Task: estimate the r²SCAN result for a neutral As-on-In antisite (site 1 of 4) in In6NP4As [R3] (24-atom cell).
Answer: average outward displacement of the defect's nearest neighbors -0.026 Å and greatest distance moved by any host atom 0.033 Å